Computed values

At the PBEsol ΔSCF on r2SCAN+rVV10 geometries level, an S atom (in C2H5S; bonded to C, and to Al of the surface; accepting 2 H bonds from O) of reacted EtSH (split into C2H5S (on Al) and H (on O)) on hydroxylated α-Al2O3(1-102) (4.1 terminal OH/nm², 4.1 bridging OH/nm²) (areal coverage of 0.82 per square nanometer) (remark: not checked against measurements; other products may be lower) shows a S 2p3/2 core-level shift (CLS) referenced to S bonded to H and C in gas-phase C2H5SH of -2.34 eV.